Simulation summary

1. dissociative ionization of gaseous MnOCl into MnCl + O⁺ + 2 e⁻ by electron impact: ωB97M-V//ωB97X-D3(BJ) (remark: not checked against measurements; unsure, as CCSD(T) disagrees; spin-contaminated) reaction threshold energy from thermochemistry at 0 K 17.83 eV
2. the gas-phase dissociative ionization e⁻ + PbO → Pb + O⁺ + 2 e⁻: PBE0-D3(BJ)//ωB97X-D3(BJ) (remark: not checked against measurements; an atom's spin-orbit lowering may be too small) reaction threshold energy from thermochemistry at 0 K 17.66 eV
3. the gas-phase dissociative ionization e⁻ + TiFCl3 → TiCl3⁺ + F + 2 e⁻: PBE0-D3(BJ)//ωB97X-D3(BJ) (remark: not checked against measurements) reaction threshold energy from thermochemistry at 0 K 14.30 eV
4. the gas-phase dissociative ionization e⁻ + AlCl(NMe2) → Al(NMe2)⁺ + Cl + 2 e⁻: CCSD(T)//ωB97X-D3(BJ) (remark: not checked against measurements) reaction threshold energy from thermochemistry at 0 K 11.20 eV
5. the gas-phase dissociative electron attachment e⁻ + Et2S2 → CH3CH2SSCH2⁻ + CH3, parent molecule: diethyl disulfide: B2GP-PLYP-D3(BJ)//ωB97X-D3(BJ) (remark: not checked against measurements) reaction threshold energy from thermochemistry at 0 K 1.89 eV
6. the gas-phase ion-pair formation e⁻ + CF2Br → CFBr⁺ + F⁻ + e⁻: PBE0-D3(BJ)//ωB97X-D3(BJ) (remark: not checked against measurements) reaction threshold energy from thermochemistry at 0 K 10.63 eV
7. gas-phase ion-pair formation e⁻ + BMeF → BF⁺ + CH3⁻ + e⁻: CCSD(T)//ωB97X-D3(BJ) (remark: not checked against measurements) reaction threshold energy from thermochemistry at 0 K 13.04 eV
8. gas-phase dissociative electron attachment e⁻ + tBuCOOH → tBu⁻ + HOCO, parent molecule: pivalic acid: CCSD(T)//ωB97X-D3(BJ) (remark: not checked against measurements) reaction threshold energy from thermochemistry at 0 K 3.92 eV
9. the gas-phase dissociative electron attachment e⁻ + SiMe2(OSiMe3) → SiMe2 + OSiMe3⁻: ωB97M-V//ωB97X-D3(BJ) (remark: not checked against measurements) reaction threshold energy from thermochemistry at 0 K 1.52 eV
10. the gas-phase dissociative electron attachment e⁻ + In(allyl)Me2 → InMe2⁻ + allyl: CCSD(T)//ωB97X-D3(BJ) (remark: not checked against measurements) reaction threshold energy from thermochemistry at 0 K 0.82 eV
11. dissociative electron attachment to gas-phase MnO3Cl yielding MnO2Cl⁻ + O: CCSD(T)//ωB97X-D3(BJ) (remark: not checked against measurements; some of this molecule's thresholds have a large triples correction; a ground state's spin is unsure) reaction threshold energy from thermochemistry at 0 K 0.58 eV
12. gas-phase dissociative electron attachment e⁻ + tBuCHO → (CH3)3CCO + H⁻, parent molecule: 2,2-dimethylpropanal: PBE0-D3(BJ)//ωB97X-D3(BJ) (remark: not checked against measurements) reaction threshold energy from thermochemistry at 0 K 3.07 eV
13. the gas-phase dissociative electron attachment e⁻ + CF3CF2CH3 → CH3CFCF3⁻ + F, parent molecule: 1,1,1,2,2-pentafluoropropane: r²SCAN-D4//ωB97X-D3(BJ) (remark: not checked against measurements) reaction threshold energy from thermochemistry at 0 K 3.83 eV
14. gas-phase dissociative electron attachment e⁻ + BBr3(py) → BBr2(py)⁻ + Br, py: pyridine: PBE0-D3(BJ)//ωB97X-D3(BJ) (remark: not checked against measurements) reaction threshold energy from thermochemistry at 0 K 2.01 eV
15. reaction RuHF2(g) + e⁻ → RuHF⁺(g) + F⁻(g) + e⁻: CCSD(T)//ωB97X-D3(BJ) (remark: not checked against measurements) reaction threshold energy from thermochemistry at 0 K 10.43 eV
16. the gas-phase dissociative ionization e⁻ + In(dmae) → In + dmae⁺ (rearranged) + 2 e⁻, dmae: 2-dimethylaminoethoxo: ωB97M-V//ωB97X-D3(BJ) (remark: not checked against measurements) reaction threshold energy from thermochemistry at 0 K 8.63 eV
17. gas-phase ion-pair formation e⁻ + GaMe2(OMe) → GaMe2⁺ + OCH3⁻ + e⁻: r²SCAN-D4//ωB97X-D3(BJ) (remark: not checked against measurements) reaction threshold energy from thermochemistry at 0 K 8.47 eV
18. gas-phase dissociative ionization e⁻ + AlMe3(CO) → AlMe2(CO) + CH3⁺ + 2 e⁻: ωB97M-V//ωB97X-D3(BJ) (remark: not checked against measurements) reaction threshold energy from thermochemistry at 0 K 12.84 eV
19. gas-phase ion-pair formation e⁻ + i-C3F7I → i-C3F7⁺ + I⁻ + e⁻, parent molecule: heptafluoro-2-iodopropane: PBE0-D3(BJ)//ωB97X-D3(BJ) (remark: not checked against measurements) reaction threshold energy from thermochemistry at 0 K 9.10 eV
20. gas-phase dissociative ionization e⁻ + SiBr(NMe2)3 → SiBr(NMe2)2⁺ + NMe2 + 2 e⁻: B2GP-PLYP-D3(BJ)//ωB97X-D3(BJ) (remark: not checked against measurements) reaction threshold energy from thermochemistry at 0 K 9.85 eV
21. the gas-phase dissociative ionization e⁻ + ZnH(NEtMe) → ZnH⁺ + NEtMe + 2 e⁻: PBE0-D3(BJ)//ωB97X-D3(BJ) (remark: not checked against measurements) reaction threshold energy from thermochemistry at 0 K 10.76 eV
22. the gas-phase dissociative ionization e⁻ + As(CF3)3 → As(CF3)2⁺ (rearranged) + CF3 + 2 e⁻: PBE0-D3(BJ)//ωB97X-D3(BJ) (remark: not checked against measurements) reaction threshold energy from thermochemistry at 0 K 11.49 eV
23. gas-phase dissociative ionization e⁻ + GeH3(NMe2) → GeH3 + NMe2⁺ + 2 e⁻: B2GP-PLYP-D3(BJ)//ωB97X-D3(BJ) (remark: not checked against measurements; a ground state's spin is unsure; the ion is taken intact, though it has a lower isomer) reaction threshold energy from thermochemistry at 0 K 11.87 eV
24. reaction Ir(O)H(g) + e⁻ → IrO⁺(g) + H⁻(g) + e⁻: B2GP-PLYP-D3(BJ)//ωB97X-D3(BJ) (remark: not checked against measurements) reaction threshold energy from thermochemistry at 0 K 11.95 eV
25. gas-phase ion-pair formation e⁻ + GaMe2(CH2SiMe3) → GaMe2⁺ + CH2SiMe3⁻ + e⁻: PBE0-D3(BJ)//ωB97X-D3(BJ) (remark: not checked against measurements) reaction threshold energy from thermochemistry at 0 K 8.39 eV
26. gas-phase dissociative electron attachment e⁻ + AlCl3(NCMe) → AlCl2(NCMe) + Cl⁻, NCMe: acetonitrile: r²SCAN-D4//ωB97X-D3(BJ) (remark: not checked against measurements) reaction threshold energy from thermochemistry at 0 K 1.63 eV
27. dissociative electron attachment to gas-phase CHFBrI yielding CFBrI⁻ + H: r²SCAN-D4//ωB97X-D3(BJ) (remark: not checked against measurements) reaction threshold energy from thermochemistry at 0 K 1.42 eV
28. gas-phase ion-pair formation e⁻ + IrCp(CO)(PMe3) → IrCp(PMe3)⁻ + CO⁺ + e⁻: PBE0-D3(BJ)//ωB97X-D3(BJ) (remark: not checked against measurements) reaction threshold energy from thermochemistry at 0 K 16.64 eV
29. the gas-phase dissociative ionization e⁻ + GeF4(thf) → GeF4⁺ + THF + 2 e⁻, thf: tetrahydrofuran: PBE0-D3(BJ)//ωB97X-D3(BJ) (remark: not checked against measurements) reaction threshold energy from thermochemistry at 0 K 15.06 eV
30. gas-phase DEA channel ScH2(OH) + e⁻ → ScH2⁻ + OH: PBE0-D3(BJ)//ωB97X-D3(BJ) (remark: not checked against measurements) reaction threshold energy from thermochemistry at 0 K 4.66 eV
31. gas-phase dissociative ionization e⁻ + ReO(OMe) → ReO + OCH3⁺ (rearranged) + 2 e⁻: PBE0-D3(BJ)//ωB97X-D3(BJ) (remark: not checked against measurements; a ground state's spin is unsure; lacks the spin-orbit correction) reaction threshold energy from thermochemistry at 0 K 11.95 eV
32. the gas-phase dissociative ionization e⁻ + MnI(CO)4 → Mn(CO)4 + I⁺ + 2 e⁻: B2GP-PLYP-D3(BJ)//ωB97X-D3(BJ) (remark: not checked against measurements; includes a large, rough spin-orbit shift; a ground state's spin is unsure; spin-contaminated) reaction threshold energy from thermochemistry at 0 K 13.29 eV